Calculated properties

Compound & Symmetry & System & Theory & Remark & Result \\
\hline
monoclinic HfO2 & P21/c & Mg on Hf's site next to interstitial H, net spin 1 μB at charge 0 and 0 μB at charge -1 & hybrid DFT (HSE06) & one charge is never the lowest (negative U) & configuration coordinate displacement ΔQ for the 0/-1 transition 3.51 amu^½ Å; maximum displacement of any atom between the q = 0 and q = -1 geometries 0.28 Å \\
amorphous InGaZnO$_4$ generated with a cooling rate of 3 K/ps & - & Ga atom (neighbours O at 1.83, 1.86, 1.88 and 1.91 Å; nearest metal Ga at 2.84 Å; 2.13 Å from the defect) at an O vacancy (charge +2; the missing O was bonded to 1 Ga and 2 Zn; nearest metals Zn at 2.1 Å, Ga at 2.1 Å, Zn at 2.9 Å, In at 2.9 Å and Ga at 3.1 Å) & DFT (r2SCAN) & not checked against measurements; a learned potential made the glass; includes a lasting rearrangement of the glass; without the cell's charged background, about 0.2 eV higher per unit of positive charge; with the core hole its sign may differ & Ga 1s binding energy shift without final-state effects, relative to the Ga average in the defect-free film 0.54 eV; initial-state Ga 1s core-level binding energy shift relative to the same atom in the defect-free structure 0.56 eV \\
F-43m AlAs with [Cd_Al] = 1.4×10²¹ cm⁻³ (6.25% of Al sites) & - & periodic array of neutral dopants, at the undoped r2SCAN lattice, no spin-orbit coupling & DFT (r2SCAN) & not checked against measurements & Fermi energy measured down from the top of the valence band in the dopant-free host with as many holes and a uniform neutralizing background 0.227 eV \\
transition state of the gas-phase protolysis Ni(CH2CHCH2)Cp + HN(CH3)2 → Ni(N(CH3)2)Cp + CH3CHCH2 & - & triplet path & ωB97X-D3(BJ) & - & forming H–C bond length 1.32 Å; forming-bond H-C Mayer BO 0.67 \\